Calculations on Fe3MnNi12 (P4/mmm) with PBEsol yield a v_t (polycrystal) of 3.500 km s⁻¹ and a θ_D^el of 527.8 K.

Calculations on BaLaFe2O6 (P4/mmm) with r²SCAN yield an E_form of -2.54 eV atom⁻¹.

With SCAN, we obtain for CaZrPb2O6 (P4mm) (remark: doubtful) a directionally averaged hole effective mass (harmonic mean) of 1.462 m₀.

Calculations on CsRb3Cu2Sn2 (Pm) (biaxially strained by -0.5% in the (010) plane) with r²SCAN yield an electronic density of states near the Fermi level (within about 0.2 eV) of 0.670 states/eV per atom, a strain energy of 0.224 meV per atom and an average in-plane stress (tensile positive) of -0.143 GPa.

With vdW-DF-cx, we obtain for ZrTaC2 (P-3m1) an atomic volume of 11.9 Å³ per atom.

Calculations on C14H18Ag2Cl4N2 (C2/m) (biaxially strained by +3% in the (001) plane) with rVV10 yield a strain energy of 1.702 meV per atom and an average in-plane stress (tensile positive) of 0.729 GPa.

Calculations on FeHf2Ga2 (P4/mbm) with PBEsol yield a net magnetic moment μ of 0.23 μB per atom.

Calculations on Mn2CSb (P63/mmc) with HISS (remark: doubtful: it relaxed to a cell whose proportions differ from the given one's by over 8%) yield a theoretical E_gap of 0.00 eV.

With SOGGA, we obtain for Rb2SiSb2 (Ibam) (+1% (010) biaxial strain, out-of-plane dimension fixed) a strain energy of 1.048 meV per atom and an average in-plane stress (tensile positive) of 0.457 GPa.

With PBEsol, we obtain for Rb2Ag2ZrSe4 (C222) a lowest photon energy hν with α ≥ 10 μm⁻¹ of 2.566 eV, a reflectivity R(λ = 589 nm) of 24.88 %, a refractive index at 589 nm of 2.984, an absorption index k at 589 nm of 0.135, a refractive index at 193 nm of 1.966 and an absorption index k at 193 nm of 1.486.

With r²SCAN, we obtain for HfTa2CrC4 (C2/m) a mean bond length between the Ta site and its 6 nearest neighbours of 2.218 Å.

Calculations on RaO (P63/mmc) with PET-MAD-S 1.6 (machine-learned potential) yield a G_H of 16.22 GPa, an isotropic Young's modulus in the Voigt–Reuss–Hill (VRH) scheme of 44.98 GPa, an E − E_rocksalt of -13.43 meV per atom, a ν (Hill average) of 0.387, a longitudinal wave velocity of the polycrystalline aggregate of 3.143 km s⁻¹ and a v_t (polycrystal) of 1.351 km s⁻¹.

Calculations on CaAl2Te4 (I422) (biaxially strained by +2% in the (110) plane) with PET-OMAD-S (machine-learned potential) yield an atomic volume of 31.1 Å³ per atom.

With HSE06+D3(BJ), we obtain for Te2SbAsCl2 (Cm) an atomic volume of 27.6 Å³ per atom.

Calculations on Zr6MoCu (Pmmm) with HSE06 yield an atomic volume of 20.6 Å³ per atom.

With BEEF-vdW, we obtain for BiInCl6 (R-3) a G_H of 14.23 GPa, an isotropic Young's modulus in the Voigt–Reuss–Hill (VRH) scheme of 35.45 GPa, a second-order elastic constant C11 of 38.92 GPa, a second-order elastic constant C12 of 9.17 GPa and a second-order elastic constant C13 of 17.91 GPa.

Calculations on NaB6C (Amm2) (biaxially strained by +3% in the (001) plane) with PBEsol yield an atomic volume of 8.4 Å³ per atom.

With WC, we obtain for MnWN2 (P63/mmc) an electronic density of states near the Fermi level (within about 0.2 eV) of 0.377 states/eV per atom and a maximum local spin moment of 2.403 μ_B.

Calculations on Mg3Pt4Ga (P4/mmm) with rMS-RPBEl yield an electronic density of states near the Fermi level (within about 0.2 eV) of 0.272 states/eV per atom.

With SevenNet-0 (machine-learned potential), we obtain for ZrSnSe2S2 (P-4) (biaxially strained by +0.8% in the (110) plane) a strain energy of 0.215 meV per atom and an average in-plane stress (tensile positive) of 0.136 GPa.

Calculations on uranyl fluoride (UO2F2) (R-3m) with r2SCAN+D3(BJ) yield a lattice parameter a of 4.213 Å, a c of 15.35 Å, a calculated density of 6.503 g/cm^3 and a mean nearest-neighbour (NN) spacing of 2.021 Å. Experiment gives it a = 4.201, c = 15.669 Å and a density of 6.37 g/cm³ (calculated from X-ray cell, X-ray diffraction).

Calculations on Hf4Rh4Sb3As (P-43m) (in the Ti4Rh4Sb3As lattice) with PBEsol (remark: doubtful: two programs disagree under PBEsol) yield an electron band mass of 0.35 m₀.

Calculations on Co2AlSi2 (P-3m1) with MACE-MPA-0 (machine-learned potential) yield an atomic volume of 12.4 Å³ per atom.

With r²SCAN, we obtain for Cd5SSeTe3 (R3m) (R3m order with 21% unlike pairs) a calculated density of 5.498 g/cm^3, a mean nearest-neighbour (NN) spacing of 2.702 Å, a lattice parameter a of 4.486 Å and a c of 109.8 Å.

With LDA, we obtain for ZrAu2Al (Fm-3m) (remark: doubtful) an average v_F of 6.689 10⁵ m/s.

With PBEsol+DMFT, we obtain for ZrTiIr6 (Fm-3m) (-0.8% [001] uniaxial strain) a largest screened d-shell local moment in the paramagnetic phase of 0.034 μ_B, a largest instantaneous d-shell magnetic moment of 1.562 μ_B and a quasiparticle mass enhancement 1/Z of 1.009.

With r2SCAN+D3(BJ), we obtain for C6H6N2O2Te (P-1) (biaxially strained by +2% in the (001) plane) an atomic volume of 11.6 Å³ per atom.

Calculations on Ba3Ga2O6 (I4/mmm) (pressurized to 5 GPa) with WC yield a theoretical direct gap E_g,dir of 1.535 eV.

Calculations on Ti3Mn2Pd (P4/mmm) with PBEsol yield an atomic volume of 13.5 Å³ per atom.

With r²SCAN, we obtain for copper zinc silicon sulfide (Cu2ZnSiS4) (Pmn21) (uniaxial ε_[010] = +4.5%, ε_⊥ = 0) an electron band mass of 0.23 m₀.

Calculations on CaInAlSe4 (I-4) (biaxially strained by +2% in the (100) plane) with OFR2 yield an electron band mass of 0.30 m₀.

Calculations on BeHg3S4 (I-42m) with PBEsol yield a directionally averaged hole effective mass (harmonic mean) of 0.163 m₀, a G_H of 23.02 GPa, an isotropic Young's modulus in the Voigt–Reuss–Hill (VRH) scheme of 62.06 GPa, a second-order elastic constant C11 of 87.78 GPa and a second-order elastic constant C12 of 58.89 GPa.